First-principles data

crystal & space group & case & method & WF [eV] \\
\hline
Mg$_5$AgIn$_4$ & #123 & (100)-oriented surface, In (out of AgIn$_4$) termination above 3 Mg (out of 5 Mg), AgIn$_3$ (out of AgIn$_4$) and 5 Mg & r2SCAN meta-GGA & 3.83 \\
SrPdSnGe2 & I4mm & (101) surface, ending in Ge over Sn & r2SCAN meta-GGA & 4.50 \\